Computed values

| formula | case | functional | remark | result |
|---|---|---|---|---|
| a-SiO2 surface, OH coverage 4.1 nm⁻² | reaction O-H* + SiH2I2 → O-SiH2I* + HI (first ligand exchange), surface cell area 1.45 nm² | transition-state theory on RPBE//r2SCAN+rVV10 | r2SCAN+rVV10 missed its lab check on barriers; one patch of a glass that a learned potential made | log10 of the rate of crossing the barrier in s⁻¹ (from the gas at 1 Torr, per free site, 100 °C) -14.2; log10 of the rate of crossing the barrier in s⁻¹ (from the gas at 1 Torr, per free site, 200 °C) -11.3; log10 of the rate of crossing the barrier in s⁻¹ (from the gas at 1 Torr, per free site, 300 °C) -9.3; log10 of the rate of crossing the barrier in s⁻¹ (from the gas at 1 Torr, per free site, 400 °C) -8.0 |
| Si(110), with one F on each top Si atom | etch step (*Si)SiF3 + HF(g) → *SiH + SiF4(g) (HF breaking the last Si-Si back bond; once the site has reacted with 2 F2), 1.25 nm² cell | transition-state theory on HSE06-D3(BJ)//r2SCAN+rVV10 with a ωB97M-V cluster correction | r2SCAN+rVV10 missed its lab check on barriers; a higher saddle may lie on the way; a lower path may exist | log10 of the rate of crossing the barrier in s⁻¹ (from the gas at 1 Torr, per free site, 25 °C) -26.2; log10 of the rate of crossing the barrier in s⁻¹ (from the gas at 1 Torr, per free site, 250 °C) -13.9; log10 of the rate of crossing the barrier in s⁻¹ (from the gas at 1 Torr, per free site, 600 °C) -7.3; log10 of the rate constant of crossing the barrier in s⁻¹ (from the adsorbed state, 25 °C) -19.4 |